(010)-oriented InAuZrTe$_3$ surface (P2$_1$/m), 4.1 Å film by GGA-PBEsol → surface energy per unit area 0.33 J/m^2
(001)-oriented TiNb$_4$C$_4$ surface (I4/m), 6.7 Å film by MACE-MPA-0 (machine-learned potential) → surface energy per unit area 2.01 J/m^2
Pt2B (Pnnm), (010) surface, 11.2 Å film by HSE (remark: doubtful: it includes the strain energy of another functional's geometry) → surface energy per unit area 2.09 J/m^2
(001)-oriented cubic calcium hexafluorozirconate surface (Fm$\bar{3}$m), 4.3 Å film by N12 (remark: doubtful: it includes the strain energy of another functional's geometry) → surface energy per unit area 0.35 J/m^2
(110)-oriented TiRhAs surface (F$\bar{4}$3m), 6.2 Å film by SCAN+rVV10 (remark: doubtful: it includes the strain energy of another functional's geometry) → surface energy per unit area 2.12 J/m^2
(11$\bar{2}$0)-oriented ordered SrMg$_{0.5}$Zn$_{0.5}$ surface (R3m), 4.7 Å film by GGA-PBEsol → surface energy per unit area 0.51 J/m^2
Ca3Mg4Y2 (P-3m1), (10-10) surface, 9.5 Å film by PET-OMAD-S (machine-learned potential) → surface energy per unit area 0.75 J/m^2
(001)-oriented ScTiNi surface (Pnma), 7.3 Å film by GGA-PBEsol → surface energy per unit area 1.96 J/m^2
(001)-oriented rock salt cerium monoxide surface, 12.3 Å film by DFT-LDA (remark: doubtful: it includes the strain energy of another functional's geometry) → surface energy per unit area 1.46 J/m^2
(100)-oriented FePt$_3$Ga surface (C2/c), 6.5 Å film by r²SCAN+rVV10 → surface energy per unit area 1.86 J/m^2
(11$\bar{2}$0)-oriented NiAs-type magnesium telluride surface (P6$_3$/mmc), 12.5 Å film by DFT-LDA (remark: doubtful: it includes the strain energy of another functional's geometry) → surface energy per unit area 0.65 J/m^2
(001)-oriented AgS$_2$ surface (Pa$\bar{3}$), 6.1 Å film by HSE (remark: doubtful: it includes the strain energy of another functional's geometry) → surface energy per unit area 0.23 J/m^2
(110)-oriented ordered MgS$_{0.5}$Se$_{0.5}$ surface (I$\bar{4}$2d), 6.1 Å film by rSCAN (remark: doubtful: it includes the strain energy of another functional's geometry) → surface energy per unit area 0.61 J/m^2
(110)-oriented VPd$_2$Ag surface (P4/mmm), 7.8 Å film by HSE (remark: doubtful: it includes the strain energy of another functional's geometry) → surface energy per unit area 1.37 J/m^2
(110)-oriented Sc$_2$TiZn$_3$ surface (P4/mmm), 9.1 Å film by PET-MAD-S 1.6 (machine-learned potential) → surface energy per unit area 1.60 J/m^2
Ti2WAl (P4/mmm), (110) surface, 4.6 Å film by DFT-LDA (remark: doubtful: it includes the strain energy of another functional's geometry) → surface energy per unit area 2.43 J/m^2
(11$\bar{2}$0)-oriented ordered Ba$_{0.5}$Ca$_{0.5}$PtGa surface (P$\bar{3}$m1), 4.4 Å film by r²SCAN+D3(BJ) → surface energy per unit area 0.93 J/m^2
ScWN3 (P21/m), (010) surface, 3.5 Å film by optB88-vdW (remark: doubtful: it includes the strain energy of another functional's geometry) → surface energy per unit area 1.37 J/m^2
PtPd3 (P-6m2), (11-20) surface, 4.1 Å film by SevenNet-0 (machine-learned potential) → surface energy per unit area 1.60 J/m^2
(10$\bar{1}$1)-oriented BaCa$_2$P$_2$ surface (P$\bar{3}$m1), 7.2 Å film by GGA-PBEsol → surface energy per unit area 0.49 J/m^2
(001)-oriented V$_2$RhPd$_2$ surface (I4/mmm), 9.4 Å film by r²SCAN → surface energy per unit area 1.32 J/m^2
(110)-oriented Ru$_2$Co$_2$NiSi$_{10}$ surface (C2/m), 9.1 Å film by HSE (remark: doubtful: it includes the strain energy of another functional's geometry) → surface energy per unit area 1.89 J/m^2
SrHN (Pnma), (010) surface, 9.7 Å film by SG4 (remark: doubtful: it includes the strain energy of another functional's geometry) → surface energy per unit area 0.76 J/m^2
(010)-oriented Co$_2$PtNi$_4$ surface (Imm2), 7.0 Å film by PET-OMat-S (machine-learned potential) → surface energy per unit area 2.35 J/m^2